Calculations on an atomically thin sheet of TiSeTe (parallel-stacked bilayer, Se on top of Ti) with LDA (remark: doubtful) yield a WF of 5.01 eV.

With PBE+D3(BJ), we obtain for an atomically thin sheet of tantalum disulphide (parallel bilayer, S-on-S stacking) a WF of 5.92 eV.

With PBEsol, we obtain for an atomically thin sheet of HfSTe (bilayer, one layer rotated by 180°, Te directly above Te) (remark: doubtful) a WF of 4.93 eV.

With LDA, we obtain for an atomically thin sheet of vanadium(IV) sulfide (180°-twisted bilayer with S in the hollow position) (remark: doubtful) a WF of 6.30 eV.

With MS2, we obtain for a sheet of GeSb2Se4 (two layers, parallel, Se over a deeper Se) (remark: doubtful) a WF of 4.51 eV.

Calculations on a sheet of NbS2 (two layers, turned 180°, S over Nb) with LDA yield a WF of 6.39 eV.

With LDA, we obtain for a sheet of GeSe2 a WF of 5.84 eV.

Calculations on an atomically thin sheet of CrPCl (bilayer, 180° twist, P on top of Cr) with rev-vdW-DF2 (remark: doubtful) yield a WF of 6.36 eV.

With HSE03, we obtain for an atomically thin sheet of GeBiSbS4 (parallel-stacked bilayer, S on top of Ge) (remark: doubtful: the step to a band edge, which was taken from another method's bands, may not hold here) a WF of 6.48 eV.

With LDA, we obtain for an atomically thin sheet of GeBiSbSe4 (180°-twisted bilayer with Se directly above non-interfacial Se) (remark: doubtful) a WF of 4.89 eV.

Calculations on an atomically thin sheet of gallium(III) antimonide with r²SCAN+D3(BJ) yield a WF of 4.44 eV.

With rev-vdW-DF2, we obtain for an atomically thin sheet of In2GaSe4 (parallel-stacked bilayer, Se on top of In) (remark: doubtful) a WF of 4.39 eV.

Calculations on a sheet of C (two layers, parallel, C over C) with rev-vdW-DF2 yield a WF of 4.41 eV.

Calculations on an atomically thin sheet of VSSe (parallel bilayer, Se-on-Se stacking) with LDA (remark: doubtful) yield a WF of 5.64 eV.

With LDA, we obtain for an atomically thin sheet of niobium(IV) selenide (bilayer, one layer rotated by 180°, Se directly above Se) a WF of 5.83 eV.

Calculations on an atomically thin sheet of Al2GeI2 (parallel bilayer, I-on-I stacking) with PBE+D3(BJ) yield a WF of 4.49 eV.

Calculations on an atomically thin sheet of HfSeTe (parallel bilayer, Te-on-Te stacking) with PBE+D3(BJ) (remark: doubtful) yield a WF of 4.83 eV.

Calculations on an atomically thin sheet of MoSTe (bilayer, 180° twist, Te on top of S) with PBE+D3(BJ) (remark: doubtful) yield a WF of 5.92 eV.

Calculations on an atomically thin sheet of SbGaSe2Te (bilayer, 180° twist, Se on top of Sb) with PBE+D3(BJ) (remark: doubtful) yield a WF of 4.18 eV.

With r²SCAN+rVV10, we obtain for an atomically thin sheet of iron dibromide a WF of 5.25 eV.

With rev-vdW-DF2, we obtain for a sheet of B2CTe (remark: doubtful) a WF of 3.21 eV.

Calculations on an atomically thin sheet of NbSeTe (two stacked monolayers, same orientation, selenium over hollow sites) with PBE+D3(BJ) (remark: doubtful) yield a WF of 5.02 eV.

Calculations on an atomically thin sheet of ScBiSe2Te (2L, θ = 180°, Te aligned over a subsurface Se atom) with PBE+D3(BJ) (remark: doubtful) yield a WF of 3.89 eV.

With PBEsol, we obtain for an atomically thin sheet of hafnium(IV) telluride (untwisted bilayer, Te over a subsurface Te site of the other layer) a WF of 4.76 eV.